Calculated properties

At the PBEsol level, a (100) slab of Cd2SnGeAs4 [I-42m] (5.9 Å film) shows an electron affinity (EA) of 4.7 eV.
At the LDA level, Sn substituting for Sc (site 3 of 3) in Sc5InN6 [P2/m] (1 in 10) (remark: doubtful: it includes the strain energy of another functional's geometry) shows a substitution energy of 5.4 eV.
At the v2-sregTM level, Ir2Ni4GaSi [P-4m2] shows a D(E) averaged from about 0.4 eV below to about 0.4 eV above E_F of 0.838 states/eV per atom, a spin polarization near the Fermi level of -37.73 % and a maximum local spin moment of 0.689 μB.
According to MS-PBEl, AgCu2PS4 [Pmn21] (remark: doubtful: it includes the strain energy of another functional's geometry) has a formation energy from the elements of -0.2 eV atom⁻¹.
According to PBEsol, Mn3Fe6Co2Ni4 [P-1] (remark: doubtful) has a calculated E_g of 0.0 eV.
At the AM05 level, a (101) slab of InGa2Te4 [I-42m] (16.3 Å film) shows a D(E) averaged from about 0.2 eV below to about 0.2 eV above E_F of 0.417 states/eV per atom.
According to TM, ZrTiMoPd [F-43m] has a D(E) averaged from about 0.4 eV below to about 0.4 eV above E_F of 0.608 states/eV per atom.
According to r2SCAN, SrAu2SnSe4 [I222] has a direction-averaged hole mass m_h (harmonic mean) of 0.701 m0, a G_H of 7.01 GPa, a Young's modulus (Voigt–Reuss–Hill average) of 19.25 GPa, a Poisson's ratio (Voigt–Reuss–Hill average) of 0.373 and a v_L (polycrystal) of 2.286 km s⁻¹.
According to r2SCAN, Zn2SSe [Cm] has a unit cell dimension a of 14.49 Å, a b of 3.903 Å and a lattice constant c of 13.51 Å.
At the MACE-MPA-0 (machine-learned potential) level, Zr4V8W4C5N3 [Fmm2] shows a formation energy from the elements of -0.5 eV atom⁻¹.
According to LDA, Cl substituting for S in MgZnS2 [P-4m2] (1 in 16) has a calculated widest DOS gap near the Fermi level E_F of 2.200 eV and a calculated gap between the highest occupied and lowest unoccupied levels of 0.000 eV.
At the r2SCAN level, Mn3SiC [I4/mcm] (remark: doubtful) shows a formation energy from the elements of -0.2 eV atom⁻¹.
At the PBEsol level, a (10-10) slab of Ca2YGa6 [P6/mmm] (12.7 Å film) (remark: doubtful) shows a mean NN distance of 2.737 Å, a slab thickness d between the centres of the outermost atoms of 11.31 Å and a minimum nearest-neighbour distance of 2.520 Å.
At the r2SCAN level, a (100) slab of BaAgSi [Immm] (4.5 Å film) (remark: doubtful) shows a D(E) averaged from about 0.2 eV below to about 0.2 eV above E_F of 0.546 states/eV per atom.
At the PBEsol level, Zr substituting for Sr in SrZn5 [P6/mmm] (1 in 6) shows a substitution energy of 0.5 eV.
According to PBEsol+D3, K2Cd2F2Br3Cl [Pm] has a CBM effective mass of 0.44 m0.